Ta5Nb4 (space group I4/mmm) | DFT (PBEsol) | volume 18 Å³/atom
Al4RhLaSi2 (space group P4/mmm) | hybrid DFT (HSE06) | heat of formation -0.7 eV per atom
RbCaSbCl6 (space group P312) | DFT (r2SCAN) | volume 34 Å³/atom
Al2CuCo (space group Cmme) | DFT (r2SCAN) | density of states N(E) averaged over approximately EF ± 0.2 eV 0.105 states/eV per atom
Nb2PbO2F8 (space group P-1) | mTASK | hole effective mass (harmonic mean over directions) 1.598 m0
C5H8F4N2O (space group C2/c), +1.5% biaxial strain in the (001) plane, other dimensions held | rVV10 (remark: doubtful) | CBM effective mass 3.06 m0
WNi7 (space group P-6m2) | PET-OMat-S (machine-learned potential) | volume 11 Å³/atom
AuAgV4S8 (space group Cm), at 1.5 GPa | DFT-LDA | density of states N(E) averaged over approximately EF ± 0.4 eV 0.584 states/eV per atom
GaCd2LiSe3S (space group Cm), Cm order with 67% unlike pairs | DFT (PBEsol) | calculated energy gap 1.4 eV
NiAu2Sn4 (space group C2/m) | DFT (r2SCAN) | heat of formation -0.2 eV per atom
A15 iron (space group Pm-3n) | DFT (PBEsol) | calculated energy gap 0.0 eV [experiment: Fe (Im-3m): band gap = 0 eV (a metal, no gap)]
TiCsSe2 (space group C2/c) | PBEsol+SOC | net magnetization 0.2 μB per atom